First-principles data

compound; space group; case; method; remark; result
chi-Co₃W; -; -3% biaxial strain in (0001), no Poisson relaxation; DFT (LDA); -; "density of states within about 0.2 eV of the Fermi level 1.018 states/eV per atom; largest spin moment on one atom 0.001 μB"
MgCdS2; P-4m2; -; PBEsol+D4; -; "mean electronic relative permittivity 5.064; long-wavelength refractive index (mean over directions) 2.250; birefringence (extraordinary less ordinary index) -0.018"
Br₃Pb; C2/m; [100]–[010] shear strain: +1.12%; GW (G0W0 from HSE06); -; computed smallest direct gap 3.902 eV
Cu₂GeS₂SeTeZn; Cm; -; GAM; -; volume 23.3 Å³ per atom
Ca₂HgTe₄Zn; R3m; -; PET-MAD-S 1.6 (machine-learned potential); -; lowest optical phonon at the zone centre (negative if imaginary) -25.19 cm⁻¹
Mg2C; Fm-3m; +2.25% biaxial strain in the (110) plane, other dimensions held; DFT-PBEsol; doubtful; static dielectric constant 18.6
AgTiZr₂; P4/mmm; -; DFT-r2SCAN; -; lowest optical phonon at the zone centre (negative if imaginary) 101.5 cm⁻¹
Li₂P₂RbSc; P3̄m1; -; SG4; -; formation energy -0.78 eV per atom
AgBa₂Fe; R3m; -; MACE-MPA-0 (machine-learned potential); -; "shear modulus (Hill average) 6.93 GPa; Young's modulus (Hill average) 17.75 GPa; elastic constant C11 39.05 GPa; elastic constant C12 14.36 GPa; elastic constant C13 5.09 GPa; elastic constant C33 13.74 GPa"
BaBe2As2; I4/mmm; on the lattice of BaBe2P2; DFT-HSE06; -; computed smallest direct gap 0.586 eV
BiCaSe₃; C2/m; -; DFT-HSE06; without LO-TO splitting; highest zone-center phonon 233 cm⁻¹
Au₂CaIn₂Mg; P3̄m1; lattice parameters set to SrMgAu₂In₂ values; DFT-r2SCAN; without LO-TO splitting; highest zone-center phonon 179 cm⁻¹